compound	symmetry	system	theory	result
tellurium trioxide	R3̄c	Ir_Te defect, 1 in 8	DFT-LDA	ΔE_sub 2.27 eV
anti-ThCr2Si2-type Gd₂BiO₂	-	-	r2SCAN meta-GGA	near-Fermi-level density of states (DOS, window half-width ≈ 0.4 eV) 0.123 states/eV per atom; spin polarisation near the Fermi level -3.71 %; largest atomic spin magnetic moment 6.753 μ_B